With r2SCAN+rVV10, we obtain for La8GeBi3Te4 in R-3m a density of states at the Fermi energy including spin-orbit interaction of 0.44 per eV per atom.

Calculations on Ti4ZnC2Bi in P-6m2 with r²SCAN yield a density of states at the Fermi energy including spin-orbit interaction of 0.53 per eV per atom.

Calculations on La2Au3Al6 in P-62m with r²SCAN yield a density of states at the Fermi energy including spin-orbit interaction of 0.53 per eV per atom.

Calculations on TbPtGe in Pnma with r²SCAN yield a density of states at the Fermi energy including spin-orbit interaction of 0.42 per eV per atom.

Calculations on Cu3Au2Be2 in C2/m with r²SCAN yield a density of states at the Fermi energy including spin-orbit interaction of 0.24 per eV per atom.

With r²SCAN, we obtain for UAuSi in P-6m2 a density of states at the Fermi energy including spin-orbit interaction of 0.84 per eV per atom.

With r²SCAN, we obtain for AgAuTe2 in P4/mmm a density of states at the Fermi energy including spin-orbit interaction of 0.50 per eV per atom.

With r²SCAN, we obtain for AgAu2Bi in P4/mmm a density of states at the Fermi energy including spin-orbit interaction of 0.35 per eV per atom.

With r²SCAN, we obtain for Rh5Ir4Cu in P4/mmm a density of states at the Fermi energy including spin-orbit interaction of 1.05 per eV per atom and a binding energy per atom relative to free atoms (SOC included) of 5.58 eV per atom.

Calculations on Ba2Pt6GeSi in C2/m with r²SCAN yield a density of states at the Fermi energy including spin-orbit interaction of 0.27 per eV per atom.

Calculations on CoRuIr in Imm2 with r²SCAN yield a density of states at the Fermi energy including spin-orbit interaction of 1.03 per eV per atom and a binding energy per atom relative to free atoms (SOC included) of 5.63 eV per atom.

With r²SCAN, we obtain for Sc2Hf4In3N3 in C2/c a density of states at the Fermi energy including spin-orbit interaction of 0.26 per eV per atom.

With r²SCAN, we obtain for Fe6Pd5Pt in Immm a density of states at the Fermi energy including spin-orbit interaction of 0.62 per eV per atom.

Calculations on UZrPN2 in P3m1 with r²SCAN yield a density of states at the Fermi energy including spin-orbit interaction of 0.32 per eV per atom.

With r²SCAN, we obtain for Cu5AuAl2 in Pbam a density of states at the Fermi energy including spin-orbit interaction of 0.29 per eV per atom.

With r²SCAN, we obtain for BaScOsO6 in P312 a density of states at the Fermi energy including spin-orbit interaction of 0.36 per eV per atom.